First-principles data

| Crystal | Space group | Case | Functional | Remark | Result |
|---|---|---|---|---|---|
| gaseous Al(allyl)2 | - | name: bis(allyl)aluminium | G0W0@ωB97X-D3(BJ)//ωB97X-D3(BJ) | not checked against measurements | binding energy of occupied level 1 (counted from the highest, with levels of like energy grouped) 6.9 eV; binding energy of occupied level 2 (counted from the highest, with levels of like energy grouped) 8.8 eV; binding energy of occupied level 3 (counted from the highest, with levels of like energy grouped) 9.2 eV; binding energy of occupied level 4 (counted from the highest, with levels of like energy grouped) 11.0 eV; binding energy of occupied level 5 (counted from the highest, with levels of like energy grouped) 11.3 eV; binding energy of occupied level 6 (counted from the highest, with levels of like energy grouped) 12.4 eV |
| RuAl | Pm$\bar{3}$m | Mo diffusion via vacancies, starting from Mo_Ru + V_Ru, lowest-energy pair with Mo moved to the Al site | r2SCAN meta-GGA | - | Bader charge of Mo (in the lowest state) 0.60 e; magnetic moment of Mo (in the lowest state) 0 μB; relaxation volume (in the lowest state) 3.1 Å³; shortest Mo-Ru distance (in the lowest state) 2.48 Å; shortest Mo-Al distance (in the lowest state) 2.72 Å |
| HfZrO$_{4}$ | Pc | defect pair of a W dopant on a Hf site and a La dopant on a Zr site, polar orthorhombic phase, Hf and Zr in alternate (001) planes, charge 0, spin 1/2, about C1 symmetry, nucleus: Zr with 7 O at 2.03 to 2.26 Å, 3.46 Å from the atom with the most spin | r2SCAN on HSE06 geometries | - | net spin on the atom (in its Voronoi cell) 0.005 electrons |
| Co | P6$_{3}$/mmc | step along [1-210] (that of faces tilted towards (10-10)) on the (10-11) surface, 6-fold coordinated Co atom (cutoff 2.92 Å) on the unreconstructed (20$\bar{2}$1) vicinal surface, monolayer-high steps, 8.0 Å wide terraces with closely spaced top two planes, edge termination second lowest in PBEsol energy, with 6-fold coordinated Co as its least coordinated atom | DFT (PBEsol) | - | outward displacement from the bulk site (normal to the vicinal surface) -0.13 Å; mean change in its bond lengths from the bulk -2.7 %; centre of its occupied d states (relative to the Fermi level) -2.02 eV; atomic magnetic moment 1.86 μB |
| reaction Ru(Me-amd)2(CO)2* → Ru(CH3NC(CH3)NCH2)(Me-amd)(CO)2* + H* on Ru(10-15) precovered with 5.9 Al per nm² | - | 1.69 nm² cell, Me-amd: N,N'-dimethylacetamidinate | rev-vdW-DF2 | - | C-H distance in the transition state (breaking bond) 1.52 Å; magnitude of the transition state's imaginary frequency (rigid slab) 981 cm-1; net Bader charge on the adsorbate in the transition state -2.04 e; zero-point correction to the forward barrier -0.19 eV |
| wurtzite AlN | P6$_{3}$mc | defect pair of an Y dopant on an Al site and a Sc dopant on an Al site, charge -1, spin 1/2, about C1 symmetry, nucleus: Al with 4 N at 1.83 to 1.91 Å, 3.13 Å from the atom with the most spin | HSE06 hybrid DFT | - | quadrupole coupling eQVzz/h of ²⁷Al 3.76 MHz; field-gradient asymmetry η 0.66; net spin on the atom (in its Voronoi cell) 0.006 electrons; net s spin on the atom (in its PAW sphere) 0.002 electrons; net p spin on the atom (in its PAW sphere) 0.002 electrons; net d spin on the atom (in its PAW sphere) 0.001 electrons |
| gallium zinc oxide (amorphous, 1 Ga per 2 Zn) | - | O atom (bonded to 2 Ga and 2 Zn; 2.69 Å from the defect) at an O vacancy (charge +2; the missing O was bonded to 1 Ga and 3 Zn; nearest metals Zn at 2.1 Å, Ga at 2.3 Å, Zn at 2.5 Å, Zn at 2.7 Å and Zn at 2.9 Å) | r2SCAN meta-GGA | such values missed their lab check; a learned potential made the glass; includes a lasting rearrangement of the glass | quadrupole coupling C_Q of ¹⁷O 1.76 MHz; field-gradient asymmetry η 0.88 |
| an O vacancy with added 2 H near the interface of orthorhombic HfO2(100) on amorphous SiO2 | - | 0.3 Å into the orthorhombic HfO2 from interface 1 | HSE06 hybrid DFT | one site in one model; includes a wider rearrangement of the stack; the passivant doesn't stay bonded at the defect; its depth differs with its charge; not checked against measurements | binding energy (positive if bound) relative to 2 separate atoms of interstitial H 6.4 Å into the amorphous SiO2 (Fermi level at the VBM of orthorhombic HfO2) 1.51 eV |
| boron in place of an titanium atom in amorphous Ti$_{35}$Al$_{15}$N$_{50}$ | - | site-averaged | r2SCAN meta-GGA | not checked against measurements; a learned potential made the glass; some hops differ from the host atom's; only 1 site gave a value; sites were chosen for an easy hop of the host's atom | activation energy of the vacancy hop relative to Ti's own (barrier difference less binding) 1.00 eV |
| conversion of [Ge(OH)$_{5}$]⁻ by C$_{7}$H$_{6}$O$_{3}$ into [Ge(C$_{7}$H$_{4}$O$_{3}$)(OH)$_{3}$]⁻ plus 2 H$_{2}$O in aqueous solution | - | ligand, in any protonation state: salicylate | ωB97M-V/C-PCM//B3LYP-D4 with no outer waters | not checked against measurements, and ωB97M-V/SMD's mean absolute error on binding constants is 9.3 log units | log10 of the equilibrium constant at 25 °C 7.7 |
| amorphous indium gallium zinc oxide with an atomic ratio of In:Ga:Zn = 4:1:1 | - | O atom (bonded to 3 In; 3.30 Å from the defect) at interstitial H (charge +1; as a hydroxyl; nearest metals In at 2.4 Å, In at 2.6 Å, In at 2.7 Å, Ga at 2.8 Å and Ga at 2.8 Å) | r2SCAN meta-GGA | such values missed their lab check; a learned potential made the glass; includes a lasting rearrangement of the glass; the sign means little, as η is near 1 | quadrupole coupling C_Q of ¹⁷O 5.76 MHz; field-gradient asymmetry η 1 |
| the reactant complex of the gas-phase ligand exchange TaH3Br2 + AlH3 → TaH4Br + AlH2Br | - | singlet | ωB97X-D3(BJ) | - | Al-Br distance (bond that the reaction forms) 4.40 Å; Al-Br Mayer bond order (bond that the reaction forms) 0.00 |
| gaseous GeH2(NMe2) | - | name: (dimethylamido)dihydridogermanium | binary-encounter-Bethe (BEB) theory on G0W0 levels//ωB97X-D3(BJ) | this method missed its lab check | peak total electron-impact ionization cross section 13.2 Å² |
| the aqueous conversion of [Mg(C4H5O6)(H2O)5]⁺ (octahedral, singlet, ligand bound by 1 carboxyl O, protonated at alcohol O ×2 and carboxyl O) to [Mg(C4H5O6)(H2O)4]⁺ (octahedral, singlet, ligand bound by 1 alcohol OH and 1 carboxyl O, protonated at alcohol O, carboxyl O and coordinated alcohol O) | - | balanced by liquid water; ligand, in any protonation state: L-tartrate | r2SCAN-D4/SMD//B3LYP-D4 with no outer waters | not checked against measurements | standard Gibbs energy change at 25 °C 0.5 kJ/mol |
| amorphous-phase InGaZnO$_{4}$ | - | reaction In-O + HBr → In-Br + H-O of one molecule with one In-O bond, one representative scissile bond (2.19 Å), attacked In centre bound to 6 O, leaving-group O bound to 4 In at 108°, 112° and 139° to the scissile bond | PBE0-D3(BJ) on r2SCAN+rVV10 geometries | the same calculation in r2SCAN+rVV10 missed its lab check on reaction energies; a learned potential made the glass; other bonds change too; the search is unsure in glasses with a metal; the molecule falls apart with no barrier; the attacked bond doesn't fully break | reaction energy (from the free gas and the empty glass, negative if favourable) 1.74 eV |
| clean Mo(110) | - | O atom (bonded to H and C, and to 2 Mo of the surface) of intact adsorbed tBuOH, coverage 0.89 × 10¹⁴ cm⁻² | r2SCAN on r2SCAN+rVV10 geometries | - | Bader charge of O (ground state) -1.25 e; Bader charge of O (with the core hole, counting its charge) -0.93 e; adsorbate's gain of Bader electrons with the core hole (which overstates the charge transfer) 0.55 |
| monoclinic ZrO2 | P21/c | N on O's site next to Sc on Zr's site, charge +1, at a 3-fold site of O, C1 symmetry, atom: the defect's N, with 1 O, 1 Sc and 1 Zr as neighbours | r2SCAN meta-GGA | - | on-site force constant (stiffest axis, with all other atoms held) 29.7 eV/Å²; on-site force constant (middle axis, with all other atoms held) 14.8 eV/Å²; on-site force constant (softest axis, with all other atoms held) 5.06 eV/Å² |
| gaseous Se(NH2)(OtBu) | - | name: amido(tert-butoxo)selenium | B2GP-PLYP-D3(BJ)//ωB97X-D3(BJ) | not checked against measurements | vertical ionization energy 8.39 eV; adiabatic ionization energy 7.75 eV; adiabatic electron affinity 0.23 eV; anion vertical detachment energy 2.35 eV |
| RhSi | Pnma | dissolved Os, Δμ$_{i}$ ≤ 0 and vacancy E$_{f}$ ≥ 0 as the only bounds on the rich limits, no limits from other compounds | PBEsol on r2SCAN geometries | the same calculation in r2SCAN missed its lab check | equilibrium activation energy of diffusion by Rh vacancies, from its most stable site (Rh-rich) 5.97 eV; equilibrium activation energy of diffusion by Rh vacancies, from its most stable site (Si-rich) 4.20 eV |
| gas-phase abstraction Rh(MeCp)(chd) + Cl → Rh(cyclo[CH2CHCHCHCHCH])(MeCp) + HCl | - | chd: 1,3-cyclohexadiene | PW6B95-D3(BJ)//ωB97X-D3(BJ) | the same calculation in ωB97M-V missed its lab check on activation energies | activation enthalpy at 298 K (from separated reactants, doublet path) -85.3 kJ/mol |
| vacancy on an O site with F incorporated, near the interface of SiO$_{2}$ on Si(001) (structure model 2) | - | Si side of interface 1, d = 0.8 Å | HSE06 hybrid DFT | one site in one model; a metastable level; the passivant doesn't stay bonded at the defect; this method missed its lab check | transition level above valence band of Si (+1/0) 0.79 eV; transition level above valence band of Si (0/-1) 0.70 eV |
| interstitial O atom close to the interface between SiO$_{2}$ and 4H-SiC(1$\bar{1}$00) | - | d = 1.8 Å into 4H-SiC (interface 2), q = +2: 1 C + 1 Si bonded, q = -2: 3 Si bonded | TASK | one site in one model; one charge is only metastable; the same calculation in HSE06 missed its lab check | transition level above valence band of 4H-SiC (+2/+1) -0.70 eV |
| reaction Ti(CH$_{3}$)Cl$_{3}$* + H* → TiCl$_{3}$* + CH$_{4}$* on Si-terminated C54-TiSi$_{2}$(111) precovered with 17.6 H per nm² | - | in-plane cell area 1.36 nm² | RPBE//rev-vdW-DF2 | the surface itself rearranges; the layer rearranges into a higher form than its reference, and a lower one may exist; it may split as it lands; the layer has a lower arrangement that the search missed; the barrier may be far too high, as the path may not begin at the reactant's lowest pose; the search may have missed a lower arrangement of the layer; may include a further rebuilding of the surface | activation barrier from the separately adsorbed reactants 0.87 eV |
| zinc blende AlN with C on 2.08% of the anion sites and O on 2.08% of the anion sites | - | relaxed lattice, Al$_{48}$CN$_{46}$O simulation cell | r2SCAN+rVV10 | - | volume per cation site 20.86 Å³ |
| pristine (0001) facet of α-phase Al$_{2}$O$_{3}$ | - | surface Al atom (bonded to 3 O, and to Cl of the adsorbate; 0.3 Å above the adsorbate-free surface's top heavy atom; one of 3 alike) beside reacted WCl6 (split into Cl5OW (with O from the slab, on Al) and Cl (on Al)), coverage 0.73 × 10¹⁴ cm⁻² | PBEsol ΔSCF on r2SCAN+rVV10 geometries | its lab check passed, but had no case like this; its calibration, in a metal, may not carry over; other products may be lower | core-level Al 2p3/2 binding energy (from the vacuum level of the adsorbate-free surface, calibrated to one measured line) 78.45 eV |
| heavily doped SiGe (F-43m) with 3.12% substitution of Si by Be ([Be] = 7.3×10²⁰ cm⁻³) | - | ordered alloy, periodically repeated neutral dopants, lattice constants fixed at the undoped r2SCAN values, no SOC | LAK on r2SCAN geometries | not checked against measurements | Fermi level below the valence band edge (undoped host with as many holes in jellium) 0.439 eV |
| pristine InAs(110) | - | surface As atom (bonded to 3 In, and to Hf of the adsorbate; 0.2 Å below the adsorbate-free surface's top heavy atom) beside the adsorbed product of the step Hf(NMe2)4 → Hf(NMe2)3* + NMe2*, coverage 0.64 × 10¹⁴ cm⁻² | r2SCAN ΔSCF on r2SCAN+rVV10 geometries | its lab check passed, but had no case like this; its calibration, in a metal, may not carry over; the product may have lower forms | core-level As 3d5/2 binding energy (from the vacuum level of the adsorbate-free surface, calibrated to one measured line) 45.30 eV |
| amorphous ZrF$_{4}$ model | - | reaction Zr(OCH3)2* + F* + Si(CH3)3(OCH3)(g) → Zr(OCH3)3* + SiF(CH3)3(g) at a top Zr atom (originally bonded to 6 F), surface area of 1.39 nm² per cell | RPBE//r2SCAN+rVV10 | not checked against measurements; a state may be metastable; one site of one small amorphous model | reaction energy of the ligand's uptake 0.11 eV |
| Cl on the Al site at the metastable θ-CuAl$_{2}$(001) (Al-terminated)‖WC-type TaN(0001) (N-terminated) coincidence interface | - | areal solute density 1/1.08 nm⁻², commensurate 3:15 surface cells, θ = 15°, ε(TaN) = 0.1%, -3.7% | r2SCAN meta-GGA | this method missed its lab check; an idealized interface, with no sites tried inside the TaN; the clean interface may be only metastable; may depend strongly on the coverage; a lower structure may exist; the fracture surfaces are metastable; a lower, rearranged form isn't counted; the conductor would break within itself first | Rice-Wang change in the work of separation per solute atom (negative if embrittling) (solute on the CuAl2 fracture surface) -2.61 eV; change in the work of separation per area (solute on the CuAl2 fracture surface) -0.39 J/m² |
| Si$_{2}$N$_{2}$O | Cmc2$_{1}$ | Ni dopant on a Si site, charge 0, spin 2, about C1 symmetry, nucleus: Si with 1 O at 1.61 Å and 3 N at 1.71 to 1.75 Å, 3.09 Å from the atom with the most spin | HSE06 hybrid DFT | the isotropic part lacks core polarization | principal ²⁹Si hyperfine value (smallest in size) 5.34 MHz; principal ²⁹Si hyperfine value (middle in size) 6.02 MHz; principal ²⁹Si hyperfine value (largest in size) 6.32 MHz |
| reconstructed bare β-Si$_{3}$N$_{4}$(0001) | - | one impact of a neutral 25 eV Ne atom, at normal incidence, aim 0.1 Å from the highest Si, passing 0.10 Å from Si 0.6 Å beneath the top and 1.66 Å from N at the top, slab at T = 0 K | r2SCAN molecular dynamics | one trajectory, not a mean | kinetic energy of the atoms that stay (at the run's end, after 191 fs) 4.96 eV; gain in potential energy (at the run's end, after 191 fs) 6.22 eV; energy carried off by the damping that stands for the surrounding solid (at the run's end, after 191 fs) 9.04 eV |
| (2×2) phase of fcc-site O on Ir(111) at 1/4 ML coverage | - | C atom (bonded to 3 H and N; one of 8 alike) of intact adsorbed Hf(NMe2)4, coverage 0.98 × 10¹⁴ cm⁻² | r2SCAN ΔSCF on r2SCAN+rVV10 geometries | not checked against measurements | core-level C 1s binding-energy shift (relative to C bonded to 3 H and N in gaseous Hf(NMe2)4, a mean over 8 such atoms, after adding the adsorbate-free surface's work function) -0.84 eV; initial-state part of the C 1s shift (relative to C bonded to 3 H and N in gaseous Hf(NMe2)4, a mean over 8 such atoms, after adding the adsorbate-free surface's work function) 1.29 eV; final-state (screening) part of the C 1s shift (relative to C bonded to 3 H and N in gaseous Hf(NMe2)4, a mean over 8 such atoms, after adding the adsorbate-free surface's work function) -2.13 eV |